According to HSE06, a Bi-for-Y substitution in bixbyite Y2O3 (charge -3, spin 1/2, on the Y site with 6 O at a mean 2.28 Å, about C1 symmetry, nucleus: Bi with 2 O at 2.36 to 2.41 Å, part of the defect and with the most spin) (remark: this charge is never the stable one; the isotropic part lacks core polarization) has a ²⁰⁹Bi hyperfine coupling, principal component smallest in absolute value of -117 MHz, an intermediate-magnitude principal value of the ²⁰⁹Bi hyperfine tensor of -1972 MHz and a ²⁰⁹Bi hyperfine coupling, principal component largest in absolute value of -2006 MHz.